{"formula": "(100)-oriented Sr2MgB2S6 surface", "sg": "C2/m, monoclinic", "case": "4.8 Å thick film", "xc": "HSE06@PBE", "calculated minimum direct band gap [eV]": 3.062}
{"formula": "(11-20)-oriented B3P2Sb surface", "sg": "P3m1, trigonal", "case": "8.5 Å thick film", "xc": "LDA", "remark": "doubtful: it includes the strain energy of another functional's geometry", "γ_surf [J/m2]": 1.60}